{"formula": "bare Mo(110)", "case": "surface Mo atom (bonded to 10 Mo, and to W of the adsorbate; level with the adsorbate-free surface's top heavy atom; one of 2 alike) beside the adsorbed product of the step WF4* → WF3* + F* (earlier: WF6 dissociates at its bond to F, then the fragment gives F to the face), coverage 0.89 per nm²", "xc": "r²SCAN ΔSCF on r²SCAN+rVV10 geometries", "remark": "its lab check passed, but had no case like this; the product may have lower forms", "core-level Mo 3d5/2 binding energy (from the Fermi level, calibrated to one measured line) [eV]": 227.56, "core-level Mo 3d5/2 binding-energy shift (relative to the substrate's own line) [eV]": -0.34, "initial-state part of the Mo 3d5/2 shift (relative to the substrate's own line) [eV]": -0.37, "final-state (screening) part of the Mo 3d5/2 shift (relative to the substrate's own line) [eV]": 0.03}